Computed values

SrAg2SnS3Se (P1) | GW (G₀W₀@r2SCAN) | calculated band gap 1.10 eV
tetragonal Ni₆CoSi₇ (P4/mmm), -1.5% (100) biaxial strain, out-of-plane dimension fixed | HSE | calculated band gap 0.00 eV
SrCaAu2Ga2 (P-3m1) | r²SCAN | calculated band gap 0.00 eV
cubic LiZrRhGe (F4̄3m) | DD-r2SCANH | calculated band gap 2.06 eV
orthorhombic Mo₃C₂ (Cmcm) | HISS | calculated band gap 0.00 eV; vs experiment: Mo3C2 (phase not stated): band gap 0 eV (metallic, no gap)
rhombohedral InAl₃Sb₂As₂ (R3m), -0.75% biaxial strain parallel to (0001) | r2SCANh | calculated band gap 0.59 eV
orthorhombic Pd₂FeCo (Imm2) | HSE | calculated band gap 0.00 eV
orthorhombic IrCuAl₂ (Cmme), pressure: 1.5 GPa | HSE | calculated band gap 0.00 eV
post-aragonite CaCO₃, pressure: 4 GPa | HSE | calculated band gap 6.32 eV
TlInP2S6 (P21) | M05 | calculated band gap 3.46 eV
tetragonal SnSi₄ (I4̄m2), +1% biaxial strain parallel to (001) | r²SCAN | calculated band gap 0.35 eV
orthorhombic MgNiO₂ (Pmmm) | CAM-B3LYP | calculated band gap 7.82 eV
tetragonal Rh₈Ag (I4/mmm), lattice parameters set to Pt₈Ag values | HSE12s | calculated band gap 0.00 eV
monoclinic Te₂BiAsCl₂ (Cm) | HSE06+D3(BJ) | calculated band gap 1.38 eV
monoclinic SrY₂Se₄ (P2/m) | HSE | calculated band gap 2.11 eV
Pb4GeS5 (I4) | mTASK | calculated band gap 1.66 eV
orthorhombic MgHgZn₃Te₅ (Imm2) | HSE | calculated band gap 1.66 eV
trigonal Nb₃SnS₅Se₃ (P3m1) | HSE | calculated band gap 0.00 eV
tetragonal Ba₅Sr₃Ca₂Zn₂ (I4mm), I4mm site ordering, fraction of unlike pairs = 53% | HSE | calculated band gap 0.00 eV
hexagonal Zr₆MnSn₂ (P6̄2m) | HSE | calculated band gap 0.00 eV
tetragonal MoPt₃Si₂ (P4/mmm) | r2SCAN+rVV10 | calculated band gap 0.00 eV
Cd4STe3 (P-43m), on the lattice of Hg4STe3 | PBE0 | calculated band gap 1.95 eV
tetragonal CuBeSe₂ (I4̄2d), under uniaxial strain of +1% in the [110] direction | HSE | calculated band gap 0.00 eV
orthorhombic TiPtO₄ (Cmmm) | rev-vdW-DF2 | calculated band gap 0.00 eV